Crystal & Symmetry & Functional & Result \\
\hline
ThCu₂Ca₂S₅ & No. 12 & r2SCAN & nearest-neighbour Cu–S distance 2.32 Å; nearest-neighbour Th–S distance 2.79 Å; nearest-neighbour Ca–S distance 2.82 Å \\
MnInO3 & P21/m & r²SCAN+U & nearest-neighbour Mn–O distance 1.85 Å; nearest-neighbour In–O distance 2.15 Å \\